BN (space group F-43m), vanadium replacing B, charge +1, spin 1/2, about D2d symmetry, nucleus: B with 4 N at 1.53 to 1.57 Å, 2.63 Å from the atom with the most spin, mean of 8 alike by HSE → ¹¹B quadrupolar coupling constant C<sub>Q</sub> -0.44 MHz, η<sub>Q</sub> 0.61, N↑ − N↓ in the atom's Voronoi cell 0.008 electrons, local s-channel spin population (PAW-sphere projection) 0.002 electrons, p-orbital spin population in the atom's PAW sphere 0.005 electrons